DFT results

According to DFT-r2SCAN, an additional H atom in a-TaC (in one cell, at the highest saddle of the easiest endless path, with nearby atoms C 1.41, Ta 1.94, Ta 1.95, Ta 2.36 Å away) (remark: a learned potential made the glass) has a H imaginary frequency, lowest of 3 modes, frozen-host approximation of 776 cm⁻¹, a H vibrational frequency (host atoms fixed, middle of three modes) of 768 cm⁻¹ and a wavenumber of the highest of three localised hydrogen modes in a rigid host of 1660 cm⁻¹.